{"formula": "cubic silver", "sg": "Fm-3m, #225", "case": "Bi in solid solution", "xc": "r²SCAN", "remark": "this method missed its lab check on differences between solutes", "activation energy for vacancy-mediated diffusion at equilibrium, referenced to the most stable site [eV]": 1.23}